First-principles data

aqueous-phase attack of the HF2⁻ ion that cleaves the Si–N bond of SiF3-NHSiH3 (a cluster representing silicon nitride), 3 further explicit waters, etchant at 1 mol/L, associative path / LC-ωPBE-D3(BJ)/SMD//B3LYP-D4 (remark: this method missed its lab check; ωB97M-V's Si-N barriers are far below those from measured etch rates) / Gibbs free energy barrier at 25 °C (largest rise from the reactants or any preceding minimum, including off-path minima) 29.8 kJ/mol / log10 of the per-bond transition state theory rate in s⁻¹ at 25 °C in 1 M etchant 7.6
clean Si(001)-(2×1) with one C atom in the nearest equivalent top-layer site not bonded to the reaction site, reaction SiH3CH3(g) → SiH2CH3* + H* (dissociative adsorption) at the two atoms of one dimer (bare Si and bare Si), 2.36 nm² cell / transition-state theory on RPBE//r²SCAN+rVV10 (remark: r2SCAN+rVV10 missed its lab check on barriers) / base-10 logarithm of the per-site rate (s⁻¹, per free site) of barrier crossing from the gas at 1 Torr and 400 °C -0.4 / base-10 logarithm of the per-site rate (s⁻¹, per free site) of barrier crossing from the gas at 1 Torr and 600 °C 0.1 / base-10 logarithm of the per-site rate (s⁻¹, per free site) of barrier crossing from the gas at 1 Torr and 800 °C 0.5 / base-10 logarithm of the per-site rate (s⁻¹, per free site) of barrier crossing from the gas at 1 Torr and 1000 °C 0.8